First-principles data

compound  system  theory  remark  C_Q (e²qQ/h) of ⁶⁷Zn [MHz]  ηQ
a-InGaZnO4 (cooling rate 270 K/ps)  Zn atom (bonded to 4 O at 1.89 to 2.03 Å), defect-free, quenched sample 8  r2SCAN  such values missed their lab check; a learned potential made the glass  19.1  0.35